Formula; Symmetry; Theory; Result
Rb3AlF7; P4/mbm; HSE06; calculated Eg 0.00 eV
Al2Ni3Ti; P-3m1, trigonal; r2SCAN; "ε′(633 nm) 5.3; absorptive part ε2 of the complex permittivity for 633 nm light 15"
GaAgPd5; P4/mmm, tetragonal; r2SCAN; "ε′(633 nm) -6.9; absorptive part ε2 of the complex permittivity for 633 nm light 17"
Sc6Ge2SiTe3; C2/m; r2SCAN; "Im ε_inter at ħω = 3 eV 12; Im ε_inter at ħω = 5 eV 7.5"
PbTlK2Br6; P21/c, monoclinic; r2SCAN+rVV10; resistivity × MFP, worst axis 65.8 ×10⁻¹⁶ Ω m²
Cu5Pt2Ni; Pbam, orthorhombic; r2SCAN; "magnetisation μ0M 0.094 T; P(EF) -19 %"
Pd2Ni2Ti3Sb4; Pm, monoclinic; r2SCAN; "elastic constant C44 44.8 GPa; elastic constant C55 45.7 GPa; elastic constant C66 50.9 GPa; elastic constant C15 -2.0 GPa; elastic constant C25 -4.5 GPa; elastic constant C35 -2.5 GPa"
Rh2La6C; P21/c, monoclinic; r2SCAN; "plasma frequency 1.68 eV; vF,rms 1.68 ×10⁵ m/s; bulk resistivity × electron mean free path 31.4 ×10⁻¹⁶ Ω m²; lowest Drude plasma frequency 1.59 eV; max. plasma freq. 1.78 eV; product of bulk resistivity and mean free path (ρ0λ) along the optimal axis 28.9 ×10⁻¹⁶ Ω m²"